DFT results

Compound & Case & Theory & Remark & Binding energy E$_{b}$ of the fluorine 1s level with respect to the vacuum level of the surface without adsorbates (calibrated to one measured line) [eV] \\
\hline
non-crystalline Al$_{2}$O$_{3}$ carrying 7.2 fluorine atoms per nm² of surface & surface F atom (bonded to Al; 0.3 Å above the adsorbate-free surface's top heavy atom) beside intact adsorbed EtSH, coverage 0.90 per nm² & r2SCAN ΔSCF on r2SCAN+rVV10 geometries & its lab check passed, but had no case like this; one small patch, and a learned potential made the glass; the surface is metastable, as it has a lower form; a bond of the surface opens & 691.32 \\
α-cristobalite SiO$_{2}$(101) surface with 4.9 single silanol groups per nm² & F atom (bonded to Si; accepting an H bond from O; one of 2 alike) of intact adsorbed SiF2, coverage 0.61 per nm² & r2SCAN ΔSCF on r2SCAN+rVV10 geometries & its lab check passed, but had no case like this; at best metastable, as a reacted form is lower & 691.76 \\
bare monoclinic HfO2(-111) & F atom (bonded to 2 Hf of the surface) of reacted NF3 (split into NO (with O from the slab, with no bond to the surface) and 3 × F (on Hf)), coverage 0.76 per nm² & PBEsol ΔSCF on r2SCAN+rVV10 geometries & its lab check passed, but had no case like this; other products may be lower & 690.39 \\